Calculated properties

tetragonal SnGaRh2Ta8 [P422] / BLYP / density of states within about 0.4 eV of the Fermi energy: 0.878 states/eV per atom
5H-CaAlSi [P-6m2] / r2SCAN+SOC / density of states within about 0.4 eV of the Fermi energy: 0.320 states/eV per atom
L12 Cu3Au, Li substitutional on Au, 1 out of 8 / GGA-PBEsol / density of states within about 0.4 eV of the Fermi energy: 0.294 states/eV per atom
C11b PdTi2, vanadium substitutional on Pd, 1 out of 9 / HISS / density of states within about 0.4 eV of the Fermi energy: 0.487 states/eV per atom / spin polarization near the Fermi level: 1.26 % / total spin moment ms of the cell: 3.398 Bohr magnetons / maximum local spin moment: 2.627 Bohr magnetons